First-principles data

Formula; Symmetry; Method; Result
Rb2Pd4U6S17; P4/mnc; r²SCAN; "closest Pd–S contact distance 2.35 Å; closest U–S contact distance 2.69 Å; closest Rb–S contact distance 3.33 Å"
TaNb14Ge; P4/mmm; r²SCAN; "Nb–Nb nearest-neighbor distance 2.84 Å; closest Ta–Nb contact distance 2.85 Å; closest Nb–Ge contact distance 2.87 Å"
Hf2GaGe; P2_1/m; r²SCAN; "closest Ga–Ge contact distance 2.56 Å; closest Hf–Ga contact distance 2.71 Å; closest Hf–Ge contact distance 2.73 Å"
Na3HPo; Pm-3m; r²SCAN; "closest Na–H contact distance 2.40 Å; closest Na–Po contact distance 3.40 Å"
BaYAuTe3; C2/m; r2SCAN+rVV10; "closest Au–Te contact distance 2.72 Å; closest Y–Te contact distance 3.05 Å; closest Ba–Te contact distance 3.35 Å"
YAu5; F-43m; r²SCAN; "Au–Au nearest-neighbor distance 2.74 Å; closest Y–Au contact distance 3.22 Å"
C13H10O5; P-1; r2SCAN+rVV10; "closest H–O contact distance 0.98 Å; closest C–H contact distance 1.08 Å; closest C–O contact distance 1.21 Å; C–C nearest-neighbor distance 1.33 Å"
BaCaOsO6; P312; r²SCAN; "closest Os–O contact distance 1.85 Å; closest Ca–O contact distance 2.29 Å; closest Ba–O contact distance 2.69 Å"